[DFT (PBE)] monoclinic ordered ZrAs1.25P0.75 (Pm) (remark: doubtful: it includes the strain energy of another functional's geometry): energy of mixing from ZrAs2 and ZrP2 in the Pnma structure = 15.54 meV/atom